{"formula": "amorphous SiO2 with 4.1 OH/nm²", "case": "acetone adsorbed, 1.45 nm² supercell, gas pressure 10 Pa", "xc": "transition-state theory on HSE06-D3(BJ)//r²SCAN+rVV10", "remark": "not checked against measurements; one patch of a glass that a learned potential made; the slab has a lower form", "log10(θ) at adsorption-desorption equilibrium for the intact molecule, 250 °C, reactions ignored": -2.4}